Computed values

Within r²SCAN, In1 Rh1 Zr1 (space group Pnma, #62) is found to have a field gradient Vzz (In) of 9.41 ×10²¹ V/m², a field gradient's asymmetry (In) of 0.86, a quadrupole coupling size (In) of 176 MHz and a highest NQR line (In) of 27.4 MHz.

Rb2 S6 Ta3 (space group Cmc2$_1$, #36) was studied in r²SCAN, where its energy of formation equals -1.40 eV/atom.